{"compound": "Ca2 In8 Ni1", "space_group": "P4/mmm", "system": "(0 0 1) surface plane", "method": "r2SCAN", "remark": "on the CaIn side of (001), with the saddle 0.24 eV below the gas", "r2SCAN activation energy for H₂S dissociation from the gas phase [eV]": 0.00}
{"compound": "Ni5 Ru1 Sc6", "space_group": "Cmmm", "system": "(0 1 0) surface plane", "method": "r2SCAN", "remark": "on (010)", "r2SCAN activation energy for H₂S dissociation from the gas phase [eV]": 0.00}
{"compound": "BiRhSe", "space_group": "P213", "system": "(100) surface", "method": "r2SCAN", "remark": "on (100), with the saddle 0.19 eV below the gas", "r2SCAN activation energy for H₂S dissociation from the gas phase [eV]": 0.00}
{"compound": "Dy1 In5 Pd1", "space_group": "P4/mmm", "system": "(1 1 2) surface plane", "method": "r2SCAN", "remark": "on (112), with the saddle 0.30 eV below the gas", "r2SCAN activation energy for H₂S dissociation from the gas phase [eV]": 0.00}
{"compound": "B2 Ni5 Y1", "space_group": "Immm", "system": "(1 0 3) surface plane", "method": "r2SCAN", "remark": "on (103), with the saddle 0.67 eV below the gas", "r2SCAN activation energy for H₂S dissociation from the gas phase [eV]": 0.00}
{"compound": "Pt3 Sc2 Si5", "space_group": "Ibam", "system": "(1 2 1) surface plane", "method": "r2SCAN", "remark": "on (121), with the saddle 0.81 eV below the gas", "r2SCAN activation energy for H₂S dissociation from the gas phase [eV]": 0.00}
{"compound": "Ca1 Pt1 Si3", "space_group": "I4mm", "system": "(1 0 0) surface plane", "method": "r2SCAN", "remark": "on (100), with the saddle 0.41 eV below the gas", "r2SCAN activation energy for H₂S dissociation from the gas phase [eV]": 0.00}
{"compound": "Nb2Ni3Ga", "space_group": "P63/mmc", "system": "(11-20) surface", "method": "r2SCAN", "remark": "on (11−20), with the saddle 0.93 eV below the gas", "r2SCAN activation energy for H₂S dissociation from the gas phase [eV]": 0.00}